Simulation summary

- Cd₂HgS₂Te [#156]: DFT (PBEsol) C44 12.36 GPa, ν (Hill average) 0.369, v_L (polycrystal) 3.409 km/s, v_t (polycrystal) 1.553 km/s, elastic-constant Debye temperature T_D 172.0 K
- AuCd-type MoIr: SOGGA11 formation energy from the elements -0.4 eV per atom